Computed values

Q: What does r²SCAN disordered spins, mean field give for AuMn2NaP2 (space group #107) (transition: Néel)?
A: The mean-field Néel temperature T_N from disordered spin configurations is 2097 K.